Within DFT-r2SCAN, monoclinic Fe3Ni (P2/m, No. 10) is found to have an Im ε_inter at ħω = 3 eV of 14 and an Im ε_inter at ħω = 5 eV of 6.0.
hexagonal PtInGa (P-62m, No. 189) was studied in DFT-r2SCAN, where its Im ε_inter at ħω = 0.5 eV equals 171, its Im ε_inter at ħω = 0.75 eV equals 83, its Im ε_inter at ħω = 1 eV equals 52, its Im ε_inter at ħω = 1.25 eV equals 34, its Im ε_inter at ħω = 1.5 eV equals 24 and its Im ε_inter at ħω = 2 eV equals 16.
Within DFT-r2SCAN, monoclinic Ba4Pt2Ag5 (P2/m, No. 10) is found to have an Im ε_inter at ħω = 3 eV of 7.5 and an Im ε_inter at ħω = 5 eV of 4.4.
Within DFT-r2SCAN, tetragonal ordered Hf0.5Ti0.5NiCuAl (P-4m2, No. 115) is found to have an Im ε_inter at ħω = 3 eV of 14 and an Im ε_inter at ħω = 5 eV of 11.
cubic Ti3PtAl2N (Fd-3m, No. 227) was studied in DFT-r2SCAN, where its Im ε_inter at ħω = 3 eV equals 12 and its Im ε_inter at ħω = 5 eV equals 9.4.
Within DFT-r2SCAN, monoclinic Hf2NiGeSi (C2/m, No. 12) is found to have an Im ε_inter at ħω = 0.5 eV of 53, an Im ε_inter at ħω = 0.75 eV of 30, an Im ε_inter at ħω = 1 eV of 27, an Im ε_inter at ħω = 1.25 eV of 21, an Im ε_inter at ħω = 1.5 eV of 21 and an Im ε_inter at ħω = 2 eV of 22.
Within DFT-r2SCAN, double hexagonal close-packed Ce (P63/mmc) is found to have an Im ε_inter at ħω = 0.5 eV of 185, an Im ε_inter at ħω = 0.75 eV of 124, an Im ε_inter at ħω = 1 eV of 80, an Im ε_inter at ħω = 1.25 eV of 56, an Im ε_inter at ħω = 1.5 eV of 50 and an Im ε_inter at ħω = 2 eV of 47.
orthorhombic NbRh2 (Cmmm, No. 65) was studied in DFT-r2SCAN, where its Im ε_inter at ħω = 0.5 eV equals 59, its Im ε_inter at ħω = 0.75 eV equals 54, its Im ε_inter at ħω = 1 eV equals 44, its Im ε_inter at ħω = 1.25 eV equals 43, its Im ε_inter at ħω = 1.5 eV equals 49 and its Im ε_inter at ħω = 2 eV equals 42.
Within DFT-r2SCAN, tetragonal SrMgPt2Al (I-4m2, No. 119) is found to have an Im ε_inter at ħω = 3 eV of 8.6 and an Im ε_inter at ħω = 5 eV of 3.8.
Within DFT-r2SCAN, TiIr5Al4 (P4/mmm) is found to have an Im ε_inter at ħω = 3 eV of 14 and an Im ε_inter at ħω = 5 eV of 10.
orthorhombic Y2GaP (Cmcm, No. 63) was studied in DFT-r2SCAN, where its Im ε_inter at ħω = 3 eV equals 10 and its Im ε_inter at ħω = 5 eV equals 8.0.
Within DFT-r2SCAN, tetragonal La3Sn4Bi (I4/mcm, No. 140) is found to have an Im ε_inter at ħω = 3 eV of 17 and an Im ε_inter at ħω = 5 eV of 8.0.
Within DFT-r2SCAN, tetragonal Ba2ZnAl7 (P-4m2, No. 115) is found to have an Im ε_inter at ħω = 3 eV of 18 and an Im ε_inter at ħω = 5 eV of 4.3.
Within DFT-r2SCAN, tetragonal NdRhIn5 (P4/mmm, No. 123) is found to have an Im ε_inter at ħω = 3 eV of 13 and an Im ε_inter at ħω = 5 eV of 6.7.
Within DFT-r2SCAN, Zr2AgAl (I4/mmm) is found to have an Im ε_inter at ħω = 3 eV of 13 and an Im ε_inter at ħω = 5 eV of 8.0.
Within DFT-r2SCAN, Sr2Pt7Al12 (P-6) is found to have an Im ε_inter at ħω = 3 eV of 12 and an Im ε_inter at ħω = 5 eV of 7.1.
Within DFT-r2SCAN, orthorhombic NbPdGe (Pnma, No. 62) is found to have an Im ε_inter at ħω = 3 eV of 15 and an Im ε_inter at ħω = 5 eV of 10.
tetragonal ScTiS (P4/nmm, No. 129) was studied in DFT-r2SCAN, where its Im ε_inter at ħω = 0.5 eV equals 18, its Im ε_inter at ħω = 0.75 eV equals 34, its Im ε_inter at ħω = 1 eV equals 26, its Im ε_inter at ħω = 1.25 eV equals 22, its Im ε_inter at ħω = 1.5 eV equals 17 and its Im ε_inter at ħω = 2 eV equals 11.
tetragonal CaIrAuGa2 (P4/nmm, No. 129) was studied in DFT-r2SCAN, where its Im ε_inter at ħω = 3 eV equals 6.9 and its Im ε_inter at ħω = 5 eV equals 5.9.
Within DFT-r2SCAN, tetragonal ScHfGa2 (P4/mmm, No. 123) is found to have an Im ε_inter at ħω = 3 eV of 17 and an Im ε_inter at ħω = 5 eV of 12.
Within DFT-r2SCAN, tetragonal BaCa2LaIr (P4/mmm, No. 123) is found to have an Im ε_inter at ħω = 3 eV of 8.1 and an Im ε_inter at ħω = 5 eV of 3.0.
Within DFT-r2SCAN, orthorhombic CeIrSi2 (Cmcm, No. 63) is found to have an Im ε_inter at ħω = 0.5 eV of 82, an Im ε_inter at ħω = 0.75 eV of 50, an Im ε_inter at ħω = 1 eV of 41, an Im ε_inter at ħω = 1.25 eV of 30, an Im ε_inter at ħω = 1.5 eV of 25 and an Im ε_inter at ħω = 2 eV of 17.
monoclinic Er3Cu4Sn4 (C2/m, No. 12) was studied in DFT-r2SCAN, where its Im ε_inter at ħω = 3 eV equals 18 and its Im ε_inter at ħω = 5 eV equals 8.3.
monoclinic La3Ru2Ga3 (C2/m, No. 12) was studied in DFT-r2SCAN, where its Im ε_inter at ħω = 3 eV equals 15 and its Im ε_inter at ħω = 5 eV equals 7.4.
Within DFT-r2SCAN, rhombohedral LaAuAl4Ge2 (R-3m, No. 166) is found to have an Im ε_inter at ħω = 0.5 eV of 20, an Im ε_inter at ħω = 0.75 eV of 18, an Im ε_inter at ħω = 1 eV of 14, an Im ε_inter at ħω = 1.25 eV of 12, an Im ε_inter at ħω = 1.5 eV of 14 and an Im ε_inter at ħω = 2 eV of 19.
Within DFT-r2SCAN, tetragonal Y2NiCu4Ga3 (P-4m2, No. 115) is found to have an Im ε_inter at ħω = 3 eV of 6.1 and an Im ε_inter at ħω = 5 eV of 7.9.
Within DFT-r2SCAN, orthorhombic Sr3NiGa10 (Pmmm, No. 47) is found to have an Im ε_inter at ħω = 3 eV of 16 and an Im ε_inter at ħω = 5 eV of 6.2.
orthorhombic Ca4CuAgN2 (Amm2, No. 38) was studied in DFT-r2SCAN, where its Im ε_inter at ħω = 0.5 eV equals 2.0, its Im ε_inter at ħω = 0.75 eV equals 0.51, its Im ε_inter at ħω = 1 eV equals 2.4, its Im ε_inter at ħω = 1.25 eV equals 16, its Im ε_inter at ħω = 1.5 eV equals 19 and its Im ε_inter at ħω = 2 eV equals 11.
BaCu2Se3 (P21/m) was studied in DFT-r2SCAN, where its Im ε_inter at ħω = 3 eV equals 3.0 and its Im ε_inter at ħω = 5 eV equals 6.8.
tetragonal Au2AgIn (I-4m2, No. 119) was studied in DFT-r2SCAN, where its Im ε_inter at ħω = 0.5 eV equals 57, its Im ε_inter at ħω = 0.75 eV equals 46, its Im ε_inter at ħω = 1 eV equals 58, its Im ε_inter at ħω = 1.25 eV equals 25, its Im ε_inter at ħω = 1.5 eV equals 17 and its Im ε_inter at ħω = 2 eV equals 13.
ScFe4B2 (Cmmm) was studied in DFT-r2SCAN, where its Im ε_inter at ħω = 0.5 eV equals 69, its Im ε_inter at ħω = 0.75 eV equals 71, its Im ε_inter at ħω = 1 eV equals 44, its Im ε_inter at ħω = 1.25 eV equals 31, its Im ε_inter at ħω = 1.5 eV equals 25 and its Im ε_inter at ħω = 2 eV equals 18.
orthorhombic Sc2Pt2Si3 (Cmcm, No. 63) was studied in DFT-r2SCAN, where its Im ε_inter at ħω = 0.5 eV equals 41, its Im ε_inter at ħω = 0.75 eV equals 24, its Im ε_inter at ħω = 1 eV equals 23, its Im ε_inter at ħω = 1.25 eV equals 21, its Im ε_inter at ħω = 1.5 eV equals 18 and its Im ε_inter at ħω = 2 eV equals 20.